Simulation summary

DFT (r2SCAN) gives Fe3CrAs4 (P-42m, tetragonal) a shear modulus of 9 GPa and a Young's modulus of 23 GPa.